First-principles data

- Pb₄AsI₅ (space group P1̄, #2), Asᵢ⁰, 30-atom cell, from the pure elements: MACE-MPA-0 (machine-learned potential) formation energy 0.7 eV
- AlCu₂Ta (space group P4mm, #99), (110) surface plane, 8.0 Å film: HSE06 hybrid DFT density of states within about 0.2 eV of the Fermi level 0.412 states/eV per atom